compound, symmetry, system, theory, surface energy γ [J m-2]
CaCu3Mn3O12Ru (11-20) surface, R-3, -, r²SCAN, 1.41
OZr4 (11-23) surface, R-3, -, r²SCAN, 1.90
chalcopyrite cadmium tin phosphide (102) surface, I-42d, -, r2SCAN+rVV10, 0.85
Ge4La3Pd4 (114) surface, Immm, -, r²SCAN, 1.01
In24Al7BN32, P1, (001) surface, r²SCAN, 1.51
Ga7La3Pd4 (100) surface, C2/m, -, r2SCAN+rVV10, 1.30
LaNaPb2 (100) surface, P4/mmm, -, DFT-LDA, 0.64
Cu2InLa2 (201) surface, P4/mbm, -, r²SCAN, 0.90
CaMgPd (100) surface, Pnma, -, r2SCAN+rVV10, 1.02
GeY2 (21-30) surface, P-62m, -, GGA-PBEsol, 1.18
Ni3Zn (112) surface, I4/mmm, -, r²SCAN, 1.83
Ba3O11Te4 (01-1) surface, P-1, -, r²SCAN, 0.32